DFT results

Crystal & Symmetry & System & Theory & Remark & Energy relative to the ordered P-43m structure [meV/atom] \\
\hline
tetragonal ordered AuAl1.25Ga0.75 & P-42m & P-42m site ordering, fraction of unlike pairs = 58% & PBEsol & doubtful: it includes the strain energy of another functional's geometry & 3.116 \\
cubic ordered Zn0.75Hg0.25Te & P-43m & P-42m ordering & PW91 & doubtful: it includes the strain energy of another functional's geometry & -0.100 \\